Simulation summary

InPSnS (R3m)
functional: OFR2
N(E) within ~0.2 eV of E_F: 0.169 states/eV per atom
average Fermi velocity: 4.883 10⁵ m/s

tetragonal CaMgSi2Al (No. 119)
functional: PBEsol
N(E) within ~0.2 eV of E_F: 0.375 states/eV per atom
Voigt–Reuss–Hill shear modulus: 21.69 GPa
E_VRH: 58.57 GPa
elastic stiffness constant C11: 96.74 GPa
elastic stiffness constant C12: 50.17 GPa
elastic stiffness constant C13: 46.44 GPa

rhombohedral CoNiSe2 (No. 166)
functional: HSE06
N(E) within ~0.2 eV of E_F: 0.058 states/eV per atom
electron spin polarization in an energy window around E_F: -77.95 %
max. atomic spin moment m_s: 0.916 μB

NbRu2Al (Fm-3m)
functional: optB88-vdW
N(E) within ~0.2 eV of E_F: 0.078 states/eV per atom

tetragonal TaSb2 (No. 129), at the lattice parameters of HfSb2
functional: LDA
N(E) within ~0.2 eV of E_F: 0.561 states/eV per atom

trigonal ZrAgSe2 (No. 164)
functional: PBEsol
N(E) within ~0.2 eV of E_F: 0.450 states/eV per atom
average Fermi velocity: 4.837 10⁵ m/s
Voigt–Reuss–Hill shear modulus: 26.83 GPa
E_VRH: 73.03 GPa
elastic stiffness constant C11: 123.9 GPa
elastic stiffness constant C12: 64.32 GPa

Zr2NbIr2 (Immm), on the lattice of Zr2NbCo2
functional: PBEsol
N(E) within ~0.2 eV of E_F: 0.746 states/eV per atom

Pt2CuAl (Cmmm)
functional: PBEsol
N(E) within ~0.2 eV of E_F: 0.295 states/eV per atom
average Fermi velocity: 7.626 10⁵ m/s
Voigt–Reuss–Hill shear modulus: 83.68 GPa
E_VRH: 222.7 GPa
direction-averaged ω_p: 6.001 eV
orientationally averaged ρλ figure of merit: 10.90 10⁻¹⁶ Ω m²

tetragonal ordered Hf0.5Zr0.5In0.5Al0.5 (No. 99), at the lattice parameters of HfTiInAl
functional: HSE06
N(E) within ~0.2 eV of E_F: 0.501 states/eV per atom
average Fermi velocity: 5.307 10⁵ m/s

tetragonal Au2PtLa (No. 139)
functional: LDA
N(E) within ~0.2 eV of E_F: 0.411 states/eV per atom
average Fermi velocity: 5.049 10⁵ m/s

Sn2SiGe3 (Imm2)
functional: LDA
N(E) within ~0.2 eV of E_F: 0.085 states/eV per atom

trigonal MoTaCSe2 (No. 156)
functional: LDA
N(E) within ~0.2 eV of E_F: 0.361 states/eV per atom

cubic TaCuIr2 (No. 225)
functional: r2SCAN+D3(BJ)
N(E) within ~0.2 eV of E_F: 0.177 states/eV per atom
average Fermi velocity: 4.452 10⁵ m/s

Pt3Si2 (P-3m1), on the lattice of Ir3Si2
functional: LDA
N(E) within ~0.2 eV of E_F: 0.596 states/eV per atom

WC-type RuB, +2% equibiaxial strain in (10-10), other strain components zero
functional: PBEsol
N(E) within ~0.2 eV of E_F: 0.280 states/eV per atom
average Fermi velocity: 6.474 10⁵ m/s
strain energy: 19.77 meV/atom
half-trace of the in-plane stress tensor (compression negative): 15.17 GPa

cubic Ru4CrTa3 (No. 229)
functional: r²SCAN
N(E) within ~0.2 eV of E_F: 0.590 states/eV per atom
electron spin polarization in an energy window around E_F: 61.54 %
max. atomic spin moment m_s: 3.370 μB